Calculations on a 2D form of Sn2S3 with r²SCAN+D3(BJ) yield an E_vac − E_VBM of 5.89 eV.